Calculated properties

| formula | symmetry | method | volume per atom [Å3/atom] |
|---|---|---|---|
| BaH4O2Br2 | C2/c | MACE-MPA-0+D3(BJ) (machine-learned potential) | 16.1 |
| Sr2SnO4 | Fddd | DFT-r2SCAN | 17.7 |
| rhombohedral MgTi₃O₆ | R-3 | SevenNet-l3i5 (machine-learned potential) | 11.1 |
| monoclinic Cu₂Ni₃Pd₂ | Cm | MACE-MPA-0 (machine-learned potential) | 12.6 |
| hexagonal HfMoSi | P-62m | BEEF-vdW | 16.6 |
| monoclinic Co₃Ni₂O₈ | C2/m | DFT-PBEsol | 9.1 |
| Ag2Nb3Se6Te | Amm2 | MACE-MPA-0 (machine-learned potential) | 23.1 |
| Sr4Au6AlGa | Fmm2 | PET-OMAD-S (machine-learned potential) | 24.5 |